DFT results

| Crystal | Space group | System | Functional | Remark | Result |
|---|---|---|---|---|---|
| Mg3Cu3S4Te2 | P3m1 | at 1 GPa | LDA | - | computed electronic band gap 0.0 eV |
| orthorhombic B3NP2 | Imm2, orthorhombic | - | r²SCAN | - | me* 0.36 m_0 |
| rhombohedral Hf2Ta3Pt | R-3m, rhombohedral | - | HSE06 | - | D(E) averaged from about 0.2 eV below to about 0.2 eV above EF 0.586 states/eV per atom; isotropic shear modulus μ (Hill approximation) 83.25 GPa; aggregate Young's modulus Y (VRH) 217.4 GPa; elastic modulus C11 282.3 GPa; elastic modulus C12 106.3 GPa; elastic modulus C13 148.9 GPa |
| D03 Fe3Ga | Fm-3m, cubic | shear strain of +6.75% between the [001] and [110] directions | r2SCAN+rVV10 | - | net magnetic moment μ 1.9 μB per atom |
| hexagonal NaClF2 | P63/mmc, hexagonal | - | PBEsol | - | average volume per atom 17 Å3/atom |
| tetragonal Sr4SbBiO | I4mm, tetragonal | - | MACE-MPA-0+D3(BJ) (machine-learned potential) | - | elastic modulus C44 21.70 GPa; ν (Hill average) 0.239; longitudinal wave velocity of the polycrystalline aggregate 3.818 km/s; vt (polycrystal) 2.235 km/s; ΘD (elastic) 236.6 K |
| monoclinic AlBN2 | Pm, monoclinic | biaxially strained by +3.6% in the (100) plane, cell otherwise fixed | LDA | - | computed electronic band gap 1.6 eV |
| rhombohedral LuC3O6H3 | R3m, rhombohedral | - | PBEsol | - | static εr 8 |
| CaAl2Si2-type BaCd2As2 | P-3m1 | at 0.5 GPa | LDA | - | average volume per atom 26 Å3/atom |
| monoclinic CsRbAuF6 | Cm, monoclinic | - | PBEsol | without LO-TO splitting | highest phonon wavenumber at q = 0 (without LO–TO splitting) 566 cm^-1 |
| normal spinel Mg2TiO4 | - | - | PET-MAD-S 1.6 (machine-learned potential) | - | average volume per atom 11 Å3/atom |
| monoclinic CuAg2C3N3S3 | Cm, monoclinic | under biaxial strain of +2.4% in the (001) plane | r²SCAN | - | longest center-to-vertex distance in the S coordination polyhedron 1.660 Å; εzz (z normal to the (001) plane) -1.053 % |
| Rb2LiIrBr6 | P-3m1 | - | r²SCAN | - | static εr 8 |
| orthorhombic ZnNiCu | Imma, orthorhombic | in the MgNiCu lattice | r²SCAN | - | ⟨dNN⟩ 2.532 Å; mean distance d_avg of the 16 nearest atoms from the Zn site 2.872 Å |
| CdGa4P4Se | R3m | +3.6% shear strain between [1-100] and [11-20] | HISS+SOC | - | computed direct band gap 2.357 eV |
| hexagonal NbIrIn | P-62m, hexagonal | - | SG4 | - | D(E) averaged from about 0.2 eV below to about 0.2 eV above EF 0.421 states/eV per atom |